DFT results

* F-terminated amorphous Al2O3 (7.2 F nm⁻²), surface Al atom (bonded to 3 O, and to F of the adsorbate; 2.8 Å below the adsorbate-free surface's top heavy atom) beside reacted XeF2 (split into Xe (with no bond to the surface) and 2 × F (on Al)), coverage 0.90 × 10¹⁴ cm⁻²: PBEsol ΔSCF on r2SCAN+rVV10 geometries (remark: its lab check passed, but had no case like this; one small patch, and a learned potential made the glass; the surface is metastable, as it has a lower form; other products may be lower) ΔEB(Al 2p3/2) relative to the substrate line 0.98 eV